{"formula": "β-silicon nitride", "sg": "P63/m", "case": "B–O complex (B_Si–O_N), charge -1, spin 1/2, on the N site with 3 Si at a mean 1.74 Å, about C1 symmetry, nucleus: Si with 4 N at 1.71 to 1.80 Å and 1 B at 2.27 Å, 2.27 Å from the atom with the most spin", "xc": "HSE06 hybrid DFT", "remark": "this charge is never the stable one; the isotropic part lacks core polarization", "smallest-magnitude principal value of the ²⁹Si hyperfine tensor [MHz]": 11.1, "²⁹Si principal hyperfine coupling constant (intermediate in magnitude) [MHz]": 11.7, "largest-magnitude principal value of the ²⁹Si hyperfine tensor [MHz]": -23.9}